Calculated properties

amorphous InGaZnO4 of low density (5.24 g/cm³), O atom (neighbours In at 2.12 Å (which has 4 O), In at 2.15 Å (5 O), Zn at 2.15 Å (4 O); 2.22 Å from the defect) at an O vacancy (charge +2; the missing O was bonded to 1 In, 1 Ga and 1 Zn; nearest metals In at 1.8 Å, Zn at 2.1 Å, Ga at 2.5 Å, Zn at 2.8 Å and Zn at 3.1 Å), 1 eV broadening, energy scale calibrated to ZnO's measured peak by r2SCAN with half a core hole (remark: not checked against measurements; a learned potential made the glass; includes a lasting rearrangement of the glass) => O K-edge absorption cross section at the 1st of 3 peaks 1.14 Mb, cross section at the 2nd of 3 maxima in the O K-edge NEXAFS 1.01 Mb, O K-edge XAS peak height (absolute cross section, 3rd of 3 peaks) 0.60 Mb
non-crystalline In–Ga–Zn oxide with [In]:[Ga]:[Zn] = 1:4:1, O atom (neighbours Ga at 1.91 Å (which has 5 O), Ga at 1.97 Å (6 O), Ga at 2.02 Å (5 O), Zn at 2.17 Å (5 O)), sample 7, generated by quenching, no defect introduced, smeared by 1 eV, energy axis anchored to the peak position measured for ZnO by r2SCAN with half a core hole (remark: not checked against measurements; a learned potential made the glass) => O K-edge absorption cross section at the 1st of 2 peaks 0.85 Mb, cross section at the 2nd of 2 maxima in the O K-edge NEXAFS 1.61 Mb
a-In-Zn-O (cation ratio In:Zn = 1:2), O atom (of a hydroxyl; neighbours Zn at 1.95 Å (which has 4 O), Zn at 1.99 Å (4 O), Zn at 2.04 Å (4 O); H at 1.030 Å; 1.03 Å from the defect) at interstitial H (charge +1; as a hydroxyl; nearest metals Zn at 2.4 Å, Zn at 2.6 Å, Zn at 2.6 Å, Zn at 2.6 Å and Zn at 2.7 Å), broadening width 1 eV, energies corrected to reproduce the experimental peak in ZnO by r2SCAN with a full core hole (remark: not checked against measurements; a learned potential made the glass; the structure isn't a minimum in HSE06) => O K-edge absorption cross section at the 1st of 3 peaks 0.93 Mb, cross section at the 2nd of 3 maxima in the O K-edge NEXAFS 1.38 Mb, O K-edge XAS peak height (absolute cross section, 3rd of 3 peaks) 0.58 Mb
non-crystalline In–Ga–Zn oxide with [In]:[Ga]:[Zn] = 1:3:2, O atom (neighbours Ga at 1.84 Å (which has 4 O), Ga at 1.84 Å (4 O), Zn at 1.99 Å (4 O)), sample 8, generated by quenching, no defect introduced, smeared by 1 eV, energy axis anchored to the peak position measured for ZnO by r2SCAN with a full core hole (remark: not checked against measurements; a learned potential made the glass) => O K-edge absorption cross section at the 1st of 2 peaks 1.08 Mb, cross section at the 2nd of 2 maxima in the O K-edge NEXAFS 0.99 Mb
a-Ga-Zn-O (cation ratio Ga:Zn = 1:2), O atom (neighbours Zn at 1.92 Å (which has 4 O), Zn at 1.93 Å (4 O), Zn at 2.02 Å (3 O), Zn at 2.06 Å (5 O); 3.53 Å from the defect) at an O vacancy (charge 0; the missing O was bonded to 1 Ga and 3 Zn; nearest metals Zn at 1.7 Å, Zn at 1.8 Å, Zn at 1.9 Å, Ga at 3.0 Å and Zn at 3.2 Å), broadening width 1 eV, energies corrected to reproduce the experimental peak in ZnO by r2SCAN with a full core hole (remark: not checked against measurements; a learned potential made the glass; includes a lasting rearrangement of the glass) => O K-edge absorption cross section at the 1st of 2 peaks 1.17 Mb, cross section at the 2nd of 2 maxima in the O K-edge NEXAFS 0.45 Mb
a-In-Zn-O (cation ratio In:Zn = 1:1), O atom (of a hydroxyl; neighbours Zn at 1.90 Å (which has 4 O), Zn at 2.03 Å (4 O), In at 2.35 Å (5 O); H at 1.002 Å; 1.0 Å from the defect) at interstitial H (charge +1; as a hydroxyl; nearest metals Zn at 2.5 Å, Zn at 2.5 Å, In at 2.7 Å, In at 3.0 Å and In at 3.0 Å), broadening width 1 eV, energies corrected to reproduce the experimental peak in ZnO by LAK with a full core hole on r2SCAN geometries (remark: not checked against measurements; a learned potential made the glass) => O K-edge absorption cross section at the 1st of 2 peaks 0.77 Mb, cross section at the 2nd of 2 maxima in the O K-edge NEXAFS 1.72 Mb
a-In-Zn-O (cation ratio In:Zn = 2:1), O atom (neighbours Zn at 1.90 Å (which has 4 O), In at 2.05 Å (5 O), In at 2.13 Å (5 O), Zn at 2.46 Å (5 O)), sample 8, generated by quenching, no defect introduced, smeared by 1 eV, energy axis anchored to the peak position measured for ZnO by r2SCAN with half a core hole (remark: not checked against measurements; a learned potential made the glass) => O K-edge absorption cross section at the 1st of 2 peaks 0.91 Mb, cross section at the 2nd of 2 maxima in the O K-edge NEXAFS 0.95 Mb
non-crystalline In–Ga–Zn oxide with [In]:[Ga]:[Zn] = 3:1:1, O atom (neighbours Ga at 1.94 Å (which has 4 O), Zn at 2.06 Å (4 O), In at 2.20 Å (5 O), In at 2.40 Å (5 O); 2.63 Å from the defect) at an O vacancy (charge +2; the missing O was bonded to 3 In; nearest metals In at 2.2 Å, In at 2.5 Å, In at 3.1 Å, Ga at 3.5 Å and In at 3.5 Å), broadening width 1 eV, energies corrected to reproduce the experimental peak in ZnO by LAK with a full core hole on r2SCAN geometries (remark: not checked against measurements; a learned potential made the glass) => O K-edge absorption cross section at the 1st of 3 peaks 0.97 Mb, cross section at the 2nd of 3 maxima in the O K-edge NEXAFS 0.63 Mb, O K-edge XAS peak height (absolute cross section, 3rd of 3 peaks) 0.47 Mb
amorphous In-Ga oxide (In:Ga = 2:1), O atom (neighbours Ga at 1.90 Å (which has 5 O), Ga at 1.98 Å (6 O), In at 2.25 Å (6 O), In at 2.29 Å (6 O)), defect-free, quenched sample 2, 1 eV broadening, energy scale calibrated to ZnO's measured peak by r2SCAN with half a core hole (remark: not checked against measurements; a learned potential made the glass) => O K-edge absorption cross section at the 1st of 2 peaks 1.13 Mb, cross section at the 2nd of 2 maxima in the O K-edge NEXAFS 1.08 Mb
a-Ga-Zn-O (cation ratio Ga:Zn = 1:1), O atom (neighbours Ga at 1.83 Å (which has 4 O), Ga at 1.93 Å (4 O), Ga at 1.97 Å (4 O); 2.11 Å from the defect) at an O vacancy (charge +2; the missing O was bonded to 2 Ga and 1 Zn; nearest metals Ga at 1.8 Å, Zn at 2.5 Å, Ga at 2.6 Å, Ga at 2.7 Å and Ga at 3.4 Å), broadening width 1 eV, energies corrected to reproduce the experimental peak in ZnO by r2SCAN with a full core hole (remark: not checked against measurements; a learned potential made the glass; includes a lasting rearrangement of the glass) => O K-edge absorption cross section at the 1st of 3 peaks 1.23 Mb, cross section at the 2nd of 3 maxima in the O K-edge NEXAFS 1.01 Mb, O K-edge XAS peak height (absolute cross section, 3rd of 3 peaks) 0.39 Mb
non-crystalline In–Ga–Zn oxide with [In]:[Ga]:[Zn] = 2:1:3, O atom (neighbours Zn at 1.90 Å (which has 2 O), Zn at 1.96 Å (4 O), Zn at 2.03 Å (5 O), Zn at 2.08 Å (4 O); 2.83 Å from the defect) at an O vacancy (charge 0; the missing O was bonded to 1 In and 2 Zn; nearest metals Zn at 1.2 Å, In at 1.8 Å, Zn at 2.5 Å, Zn at 3.3 Å and Zn at 3.3 Å), broadening width 1 eV, energies corrected to reproduce the experimental peak in ZnO by LAK with a full core hole on r2SCAN geometries (remark: not checked against measurements; a learned potential made the glass) => O K-edge absorption cross section at the 1st of 2 peaks 1.02 Mb, cross section at the 2nd of 2 maxima in the O K-edge NEXAFS 1.09 Mb
amorphous In-Ga-Zn oxide (In:Ga:Zn = 2:1:1), O atom (neighbours In at 2.10 Å (which has 5 O), In at 2.12 Å (5 O), In at 2.25 Å (6 O), In at 2.41 Å (6 O)), defect-free, quenched sample 5, 1 eV broadening, energy scale calibrated to ZnO's measured peak by r2SCAN with a full core hole (remark: not checked against measurements; a learned potential made the glass) => O K-edge absorption cross section at the 1st of 2 peaks 1.37 Mb, cross section at the 2nd of 2 maxima in the O K-edge NEXAFS 0.68 Mb
a-In-Zn-O (cation ratio In:Zn = 5:1), O atom (of a hydroxyl; neighbours In at 2.14 Å (which has 5 O), In at 2.22 Å (6 O), In at 2.33 Å (5 O); H at 1.001 Å; 1.0 Å from the defect) at interstitial H (charge +1; as a hydroxyl; nearest metals In at 2.5 Å, In at 2.6 Å, In at 2.7 Å, In at 2.9 Å and In at 3.0 Å), broadening width 1 eV, energies corrected to reproduce the experimental peak in ZnO by r2SCAN with a full core hole (remark: not checked against measurements; a learned potential made the glass) => O K-edge absorption cross section at the 1st of 2 peaks 0.91 Mb, cross section at the 2nd of 2 maxima in the O K-edge NEXAFS 1.46 Mb
Ga2O3 in the amorphous phase, O atom (neighbours Ga at 1.81 Å (which has 4 O), Ga at 1.94 Å (6 O), Ga at 2.00 Å (6 O)), sample 5, generated by quenching, no defect introduced, smeared by 1 eV, energy axis anchored to the peak position measured for ZnO by r2SCAN with half a core hole (remark: not checked against measurements; a learned potential made the glass) => O K-edge absorption cross section at the 1st of 2 peaks 1.01 Mb, cross section at the 2nd of 2 maxima in the O K-edge NEXAFS 1.40 Mb
a-Ga-Zn-O (cation ratio Ga:Zn = 5:1), O atom (neighbours Ga at 1.82 Å (which has 4 O), Ga at 1.87 Å (4 O), Zn at 2.26 Å (5 O)), quenched sample #4, defects: none, rearranged to lower energy, broadening: 1 eV, energy calibration: measured ZnO peak by r2SCAN with a full core hole (remark: not checked against measurements; a learned potential made the glass) => O K-edge absorption cross section at the 1st of 3 peaks 1.27 Mb, cross section at the 2nd of 3 maxima in the O K-edge NEXAFS 0.82 Mb, O K-edge XAS peak height (absolute cross section, 3rd of 3 peaks) 0.40 Mb
non-crystalline In–Ga–Zn oxide with [In]:[Ga]:[Zn] = 5:1:3, mean spectrum of 48 random O atoms, without defects, with a broadening of 1 eV, energy calibration based on the measured peak position of ZnO by r2SCAN with a full core hole (remark: not checked against measurements; a learned potential made the glass) => O K-edge absorption cross section at the 1st of 2 peaks 0.89 Mb, cross section at the 2nd of 2 maxima in the O K-edge NEXAFS 0.75 Mb
amorphous Ga-Zn oxide (Ga:Zn = 2:1), O atom (neighbours Ga at 1.83 Å (which has 4 O), Ga at 1.84 Å (4 O), Zn at 1.94 Å (4 O); 2.25 Å from the defect) at an O vacancy (charge 0; the missing O was bonded to 2 Ga and 1 Zn; nearest metals Ga at 1.4 Å, Ga at 1.7 Å, Zn at 2.3 Å, Ga at 3.1 Å and Ga at 3.1 Å), 1 eV broadening, energy scale calibrated to ZnO's measured peak by r2SCAN with a full core hole (remark: not checked against measurements; a learned potential made the glass) => O K-edge absorption cross section at the 1st of 2 peaks 1.10 Mb, cross section at the 2nd of 2 maxima in the O K-edge NEXAFS 0.45 Mb
a-Ga-Zn-O (cation ratio Ga:Zn = 1:5), O atom (neighbours Zn at 1.95 Å (which has 4 O), Zn at 1.95 Å (4 O), Zn at 1.98 Å (4 O), Zn at 2.06 Å (5 O)), sample 2, generated by quenching, no defect introduced, smeared by 1 eV, energy axis anchored to the peak position measured for ZnO by LAK with a full core hole on r2SCAN geometries (remark: not checked against measurements; a learned potential made the glass) => O K-edge absorption cross section at the 1st of 4 peaks 0.94 Mb, cross section at the 2nd of 4 maxima in the O K-edge NEXAFS 1.00 Mb, O K-edge XAS peak height (absolute cross section, 3rd of 4 peaks) 0.53 Mb, O K-edge XAS intensity at the top of peak 4 of 4 (as a cross section) 0.33 Mb
non-crystalline In–Ga–Zn oxide with [In]:[Ga]:[Zn] = 3:2:1, O atom (neighbours Ga at 1.81 Å (which has 4 O), Ga at 1.88 Å (5 O), In at 2.10 Å (6 O); 3.44 Å from the defect) at an O vacancy (charge 0; the missing O was bonded to 3 In and 1 Ga; nearest metals In at 1.9 Å, In at 2.1 Å, In at 2.4 Å, Ga at 2.4 Å and Ga at 3.7 Å), broadening width 1 eV, energies corrected to reproduce the experimental peak in ZnO by r2SCAN with a full core hole (remark: not checked against measurements; a learned potential made the glass; it may ionize in a larger cell) => O K-edge absorption cross section at the 1st of 4 peaks 0.87 Mb, cross section at the 2nd of 4 maxima in the O K-edge NEXAFS 0.83 Mb, O K-edge XAS peak height (absolute cross section, 3rd of 4 peaks) 0.95 Mb, O K-edge XAS intensity at the top of peak 4 of 4 (as a cross section) 0.35 Mb
a-In-Ga-O (cation ratio In:Ga = 1:2), O atom (neighbours Ga at 1.84 Å (which has 5 O), Ga at 1.85 Å (4 O), In at 2.15 Å (6 O)), sample 7, generated by quenching, no defect introduced, smeared by 1 eV, energy axis anchored to the peak position measured for ZnO by r2SCAN with a full core hole (remark: not checked against measurements; a learned potential made the glass) => O K-edge absorption cross section at the 1st of 3 peaks 1.27 Mb, cross section at the 2nd of 3 maxima in the O K-edge NEXAFS 0.79 Mb, O K-edge XAS peak height (absolute cross section, 3rd of 3 peaks) 0.61 Mb